DFT (PBEsol) predicts that Al4PAs2Sb [#25] (uniaxially strained by +1.6% along [100]) has a lowest optical phonon at the zone centre (negative if imaginary) of 66.25 cm⁻¹.
PET-MAD-S 1.6 (machine-learned potential) predicts that TaNb2C3 [#187] has a lowest optical phonon at the zone centre (negative if imaginary) of 87.61 cm⁻¹.
optB88-vdW gives rock-salt LaAs [Fm-3m] (+0.5% uniaxial strain along [110]) a lowest optical phonon at the zone centre (negative if imaginary) of 127.7 cm⁻¹.
DFT (PBEsol) predicts that VFeBi [#216] has a lowest optical phonon at the zone centre (negative if imaginary) of 193.9 cm⁻¹.
DFT (PBEsol) predicts that CoCu [#59] has a lowest optical phonon at the zone centre (negative if imaginary) of 137.2 cm⁻¹.
CHGNet 0.3.0 (machine-learned potential) predicts that La3FeAl2O9 [P-3m1] has a lowest optical phonon at the zone centre (negative if imaginary) of -138.2 cm⁻¹.
DFT-LDA gives CsSnI2Br [#123] (biaxially strained by +0.8% in the (001) plane) a lowest optical phonon at the zone centre (negative if imaginary) of -47.00 cm⁻¹.
PBE+D3(BJ) predicts that Al4TeSe2S [#156] (+0.75% [1-100]/[0001] shear strain) has a lowest optical phonon at the zone centre (negative if imaginary) of 23.20 cm⁻¹.
DFT (PBEsol) gives hcp Cu (biaxially strained by +1.6% in the (0001) plane) a lowest optical phonon at the zone centre (negative if imaginary) of 118.5 cm⁻¹.
PET-OMat-S (machine-learned potential) predicts that a nanosheet of NaBiCl4 has a lowest optical phonon at the zone centre (negative if imaginary) of 40.17 cm⁻¹.
rev-vdW-DF2 predicts that SnGeS2 [#26] has a lowest optical phonon at the zone centre (negative if imaginary) of 41.03 cm⁻¹.
PET-MAD-S 1.6+D3(BJ) (machine-learned potential) predicts that a nanosheet of InGaSe2 (biaxially strained in plane by +0.75%) has a lowest optical phonon at the zone centre (negative if imaginary) of 43.00 cm⁻¹.
rigid-ion Morse (force field) predicts that Zn2SnSiO6 [P21/c] has a lowest optical phonon at the zone centre (negative if imaginary) of 68.42 cm⁻¹.
PBEsol+D3(BJ) predicts that alpha-LiAlO2 [R-3m] (+1% uniaxial strain along [0001]) has a lowest optical phonon at the zone centre (negative if imaginary) of 283.1 cm⁻¹.
rev-vdW-DF2 gives hexagonal WC [P-6m2] (+3.6% shear strain between [1-100] and [11-20]) a lowest optical phonon at the zone centre (negative if imaginary) of 585.3 cm⁻¹.
PBE+D3(BJ) predicts that Li2AuBi [#216] has a lowest optical phonon at the zone centre (negative if imaginary) of 87.23 cm⁻¹.
DFT (PBE) gives K2ZnO2 [#71] a lowest optical phonon at the zone centre (negative if imaginary) of -137.4 cm⁻¹.
DFT (PBEsol) gives 3C-AlN ((001) in-plane biaxial strain of +1.6%, no out-of-plane cell relaxation) a lowest optical phonon at the zone centre (negative if imaginary) of 617.5 cm⁻¹ and a mean electronic relative permittivity of 4.703. In experiments on unstrained AlN (zinc blende, F-43m), the electronic permittivity is 4.2.
SevenNet-0 (machine-learned potential) predicts that La4PO4Cl [#12] has a lowest optical phonon at the zone centre (negative if imaginary) of 39.05 cm⁻¹.
DFT (PBEsol) predicts that Ca3AsF3 [Pm-3m] has a lowest optical phonon at the zone centre (negative if imaginary) of -172.0 cm⁻¹, a mean electronic relative permittivity of 3.690, a long-wavelength refractive index (mean over directions) of 1.921 and a birefringence (extraordinary less ordinary index) of 0.000.
PET-MAD-S 1.6+D3(BJ) (machine-learned potential) gives K2NiF4-type Sr2TiO4 (biaxially strained by +1.5% in the (100) plane) a lowest optical phonon at the zone centre (negative if imaginary) of 86.63 cm⁻¹.
PET-OMat-S (machine-learned potential) gives TiWAl [#187] a lowest optical phonon at the zone centre (negative if imaginary) of -127.2 cm⁻¹.
PET-OMat-S (machine-learned potential) gives cubic perovskite PbZrO3 (at 6 gigapascals) a lowest optical phonon at the zone centre (negative if imaginary) of -130.2 cm⁻¹.
PBE+D3(BJ) gives 2H-SnS2 [P-3m1] (+1% biaxial strain in the (0001) plane) a lowest optical phonon at the zone centre (negative if imaginary) of 196.3 cm⁻¹.